According to DFT (r2SCAN), monoclinic LuLi2SiN3 (C2/m) has a modulus of rigidity (G) of 78 GPa and an elastic modulus (E) of 182 GPa.

According to DFT (r2SCAN), Ag2AlBO4 (I-4) has a modulus of rigidity (G) of 46 GPa and an elastic modulus (E) of 127 GPa.

At the DFT (r2SCAN) level, tetragonal AlMnNb4Si2 (I4/mcm) shows a modulus of rigidity (G) of 81 GPa and an elastic modulus (E) of 211 GPa.

At the r2SCAN+rVV10 level, tetragonal InTlP2 (P-4m2) shows a modulus of rigidity (G) of 30 GPa and an elastic modulus (E) of 79 GPa.

At the DFT (r2SCAN) level, orthorhombic Zr3SiN (Cmcm) shows a modulus of rigidity (G) of 103 GPa and an elastic modulus (E) of 258 GPa.

According to DFT (r2SCAN), triclinic Bi5As11O23 (P1) has a modulus of rigidity (G) of 16 GPa and an elastic modulus (E) of 38 GPa.

According to DFT (r2SCAN), monoclinic Ta2PdO7 (C2/c) has a modulus of rigidity (G) of 87 GPa and an elastic modulus (E) of 219 GPa.

At the r2SCAN+rVV10 level, orthorhombic V5CuBiAg5Cs12Te20Se4 (F222) shows a modulus of rigidity (G) of 5 GPa and an elastic modulus (E) of 13 GPa.

At the DFT (r2SCAN) level, orthorhombic AuPdO2 (Pmmm) shows a modulus of rigidity (G) of 28 GPa and an elastic modulus (E) of 78 GPa.

At the r2SCAN+rVV10 level, antifluorite Li2Te shows a modulus of rigidity (G) of 20 GPa and an elastic modulus (E) of 49 GPa.

According to DFT (r2SCAN), rhombohedral YCaSi2Te6 (R3) has a modulus of rigidity (G) of 6 GPa and an elastic modulus (E) of 17 GPa.

At the DFT (r2SCAN) level, KHf2Ta6C4Se8 (P-3m1) shows a modulus of rigidity (G) of 28 GPa and an elastic modulus (E) of 71 GPa.